{"compound": "ordered Tl3Mg0.125Zn0.875Cl5", "space_group": "I-4m2, tetragonal", "method": "HSEsol", "energy of formation [eV per atom]": -1.17}
{"compound": "V2Ru3Si", "space_group": "P-3m1", "method": "DFT (r2SCAN)", "energy of formation [eV per atom]": -0.53}
{"compound": "Nb4GeC3", "space_group": "P63/mmc, hexagonal", "method": "DFT (r2SCAN)", "energy of formation [eV per atom]": -0.61}
{"compound": "Ge2V2O7", "space_group": "C2/c, monoclinic", "method": "r2SCAN+U", "energy of formation [eV per atom]": -2.13}
{"compound": "HgGeTe", "space_group": "P3m1, trigonal", "method": "r2SCAN+rVV10", "energy of formation [eV per atom]": 0.02}
{"compound": "La2In3Bi3", "space_group": "Pmmm, orthorhombic", "method": "r2SCAN+rVV10", "energy of formation [eV per atom]": -0.64}
{"compound": "Hf2PtCu", "space_group": "P21/m, monoclinic", "method": "DFT (r2SCAN)", "energy of formation [eV per atom]": -0.71}
{"compound": "Ti3Rh2", "space_group": "P4/mmm, tetragonal", "method": "DFT (r2SCAN)", "energy of formation [eV per atom]": -0.66}
{"compound": "CuAl3As2Te2", "space_group": "P-4m2", "method": "hybrid DFT (HSE06)", "energy of formation [eV per atom]": -0.55}
{"compound": "Na2SiP2", "space_group": "Ibam, orthorhombic", "method": "DFT (r2SCAN)", "energy of formation [eV per atom]": -0.53}
{"compound": "NiSc8Al7F48", "space_group": "R-3, rhombohedral", "method": "DFT (r2SCAN)", "energy of formation [eV per atom]": -3.94}
{"compound": "strontium tellurate", "space_group": "Pbcn, orthorhombic", "method": "r2SCAN+rVV10", "energy of formation [eV per atom]": -2.04}